Compound & Space group & Case & Method & Result \\
\hline
barium strontium fluoride BaSrF & P4/nmm & - & DFT (r2SCAN) & contrast of the reflectance between polarisations at 633 nm 24 points; mean ε2 of the transitions between bands from 800 to 2500 nm 15.4; mean absorption of a small sphere in water from 700 to 1350 nm 15.0 μm² per μm³; mean absorption of a small sphere in water from 400 to 700 nm 55.3 μm² per μm³ \\
sodium platinum aluminum oxide Na2PtAl3O6 & R-3m & - & DFT (r2SCAN) & contrast of the reflectance between polarisations at 633 nm 2 points; mean ε2 of the transitions between bands from 800 to 2500 nm 2.7; mean absorption of a small sphere in water from 700 to 1350 nm 21.1 μm² per μm³; mean absorption of a small sphere in water from 400 to 700 nm 12.8 μm² per μm³ \\
LiMg3Pd2AgSn3 & P3m1 & - & r²SCAN+rVV10 & contrast of the reflectance between polarisations at 633 nm 3 points; redness a* less yellowness b* 39 \\
calcium lanthanum oxide CaLa4O6 & C2/m & - & DFT (r2SCAN) & contrast of the reflectance between polarisations at 633 nm 32 points; mean ε2 of the transitions between bands from 800 to 2500 nm 9.3; mean absorption of a small sphere in water from 700 to 1350 nm 25.8 μm² per μm³; mean absorption of a small sphere in water from 400 to 700 nm 14.8 μm² per μm³ \\
cesium oxide Cs6O & I4/mmm & - & DFT (r2SCAN) & contrast of the reflectance between polarisations at 633 nm 24 points; mean ε2 of the transitions between bands from 800 to 2500 nm 7.3; mean absorption of a small sphere in water from 700 to 1350 nm 42.6 μm² per μm³; mean absorption of a small sphere in water from 400 to 700 nm 13.9 μm² per μm³ \\
Mg5SiO4 & R-3m & - & DFT (r2SCAN) & contrast of the reflectance between polarisations at 633 nm 56 points; mean ε2 of the transitions between bands from 800 to 2500 nm 1.6; mean absorption of a small sphere in water from 700 to 1350 nm 5.1 μm² per μm³; mean absorption of a small sphere in water from 400 to 700 nm 37.3 μm² per μm³ \\
MgAgSn intermetallic & F-43m & - & DFT (r2SCAN) & contrast of the reflectance between polarisations at 633 nm 0 points; redness a* less yellowness b* 33 \\
lanthanum bismuth oxide La5Bi2O12 & C2/m & - & DFT (r2SCAN) & contrast of the reflectance between polarisations at 633 nm 7 points; mean ε2 of the transitions between bands from 800 to 2500 nm 0.0; mean absorption of a small sphere in water from 700 to 1350 nm 0.5 μm² per μm³; mean absorption of a small sphere in water from 400 to 700 nm 2.3 μm² per μm³ \\
Sc2Hf5N8 & Immm & - & DFT (r2SCAN) & contrast of the reflectance between polarisations at 633 nm 13 points; mean ε2 of the transitions between bands from 800 to 2500 nm 0.1; mean absorption of a small sphere in water from 700 to 1350 nm 27.9 μm² per μm³; mean absorption of a small sphere in water from 400 to 700 nm 8.0 μm² per μm³ \\
Ag2AlO2 & R-3m & - & DFT (r2SCAN) & contrast of the reflectance between polarisations at 633 nm 22 points; mean ε2 of the transitions between bands from 800 to 2500 nm 0.0; mean absorption of a small sphere in water from 700 to 1350 nm 23.1 μm² per μm³; mean absorption of a small sphere in water from 400 to 700 nm 10.8 μm² per μm³ \\
indium tin tantalum oxide In2SnTa2O6 & C2/m & - & r²SCAN+rVV10 & contrast of the reflectance between polarisations at 633 nm 66 points \\
NaLi3Cu2Sn2 intermetallic & R3m & - & DFT (r2SCAN) & contrast of the reflectance between polarisations at 633 nm 3 points; redness a* less yellowness b* 76 \\
ordered Ta0.5Nb0.5S2 & R3m & - & DFT (r2SCAN) & contrast of the reflectance between polarisations at 633 nm 9 points \\
Ba6SrBi3F8 & P4mm & - & r²SCAN+rVV10 & contrast of the reflectance between polarisations at 633 nm 55 points; mean ε2 of the transitions between bands from 800 to 2500 nm 0.0; mean absorption of a small sphere in water from 700 to 1350 nm 37.3 μm² per μm³; mean absorption of a small sphere in water from 400 to 700 nm 3.8 μm² per μm³ \\
calcium lanthanum silver oxide CaLaAg2O4 & P4/mmm & wavelength: 633, thickness: 10 & DFT-PBEsol & contrast of the reflectance between polarisations at 633 nm 18 points; redness a* less yellowness b* 8.0 \\
barium niobium oxide Ba2Nb2O5 & P4/mmm & - & DFT (r2SCAN) & contrast of the reflectance between polarisations at 633 nm 42 points; mean ε2 of the transitions between bands from 800 to 2500 nm 14.4; mean absorption of a small sphere in water from 700 to 1350 nm 12.8 μm² per μm³; mean absorption of a small sphere in water from 400 to 700 nm 39.3 μm² per μm³ \\
actinium niobium oxide AcNb2O6 & P4/mmm & - & DFT (r2SCAN) & contrast of the reflectance between polarisations at 633 nm 9 points \\
ZnSb3O8 & Immm & - & DFT (r2SCAN) & contrast of the reflectance between polarisations at 633 nm 4 points; mean ε2 of the transitions between bands from 800 to 2500 nm 0.5; mean absorption of a small sphere in water from 700 to 1350 nm 29.0 μm² per μm³; mean absorption of a small sphere in water from 400 to 700 nm 3.4 μm² per μm³ \\
calcium yttrium hafnium nitride CaYHf2N4 & Imma & - & DFT (r2SCAN) & contrast of the reflectance between polarisations at 633 nm 2 points; mean ε2 of the transitions between bands from 800 to 2500 nm 0.8; mean absorption of a small sphere in water from 700 to 1350 nm 35.5 μm² per μm³; mean absorption of a small sphere in water from 400 to 700 nm 4.3 μm² per μm³ \\
Li2Mg4Pd4GeSb3 & Cmm2 & - & r²SCAN+rVV10 & contrast of the reflectance between polarisations at 633 nm 2 points; redness a* less yellowness b* 11 \\
potassium barium silver telluride KBa2Ag3Te6 & Immm & - & r²SCAN+rVV10 & contrast of the reflectance between polarisations at 633 nm 5 points; redness a* less yellowness b* 23 \\
potassium barium tantalum oxide KBa3Ta4O12 & Im-3m & - & DFT (r2SCAN) & contrast of the reflectance between polarisations at 633 nm 0 points; mean ε2 of the transitions between bands from 800 to 2500 nm 0.5; mean absorption of a small sphere in water from 700 to 1350 nm 53.9 μm² per μm³; mean absorption of a small sphere in water from 400 to 700 nm 6.2 μm² per μm³ \\
Li2MgGa intermetallic & P-43m & - & DFT (r2SCAN) & contrast of the reflectance between polarisations at 633 nm 0 points \\
Na4Li2GeSbS2 & Pm & - & DFT (r2SCAN) & contrast of the reflectance between polarisations at 633 nm 11 points \\
cubic perovskite SrFeO3 & Pm-3m & - & DFT (r2SCAN) & contrast of the reflectance between polarisations at 633 nm 0 points; mean ε2 of the transitions between bands from 800 to 2500 nm 4.2; mean absorption of a small sphere in water from 700 to 1350 nm 13.0 μm² per μm³; mean absorption of a small sphere in water from 400 to 700 nm 24.1 μm² per μm³ \\
barium silver bismuth oxide Ba3AgBi4O12 & I4/mmm & - & DFT (r2SCAN) & contrast of the reflectance between polarisations at 633 nm 4 points; mean ε2 of the transitions between bands from 800 to 2500 nm 2.0; mean absorption of a small sphere in water from 700 to 1350 nm 28.4 μm² per μm³; mean absorption of a small sphere in water from 400 to 700 nm 9.2 μm² per μm³ \\
copper sulfide CuS2 & Pnnm & - & DFT (r2SCAN) & contrast of the reflectance between polarisations at 633 nm 36 points \\
Li2Cu4GeSi & P4/mmm & - & DFT (r2SCAN) & contrast of the reflectance between polarisations at 633 nm 2 points; redness a* less yellowness b* 59 \\
Li2ZnGa intermetallic & P-43m & - & DFT (r2SCAN) & contrast of the reflectance between polarisations at 633 nm 0 points \\
BaAg6Mg2Ge4O12 & C2/m & - & DFT (r2SCAN) & contrast of the reflectance between polarisations at 633 nm 46 points; mean ε2 of the transitions between bands from 800 to 2500 nm 0.0; mean absorption of a small sphere in water from 700 to 1350 nm 35.8 μm² per μm³; mean absorption of a small sphere in water from 400 to 700 nm 3.7 μm² per μm³ \\
hafnium nitride HfN & P63/mmc & wavelength: 633, thickness: 10 & DFT-PBEsol & contrast of the reflectance between polarisations at 633 nm 14 points; mean absorption of a small sphere in water from 400 to 700 nm 43.4 μm² per μm³; mean absorption of a small sphere in water from 700 to 1350 nm 2.6 μm² per μm³; mean ε2 of the transitions between bands from 800 to 2500 nm 67.5 \\
calcium scandium oxide Ca3Sc4O8 & P4332 & - & DFT (r2SCAN) & contrast of the reflectance between polarisations at 633 nm 0 points; mean ε2 of the transitions between bands from 800 to 2500 nm 2.5; mean absorption of a small sphere in water from 700 to 1350 nm 44.2 μm² per μm³; mean absorption of a small sphere in water from 400 to 700 nm 5.3 μm² per μm³ \\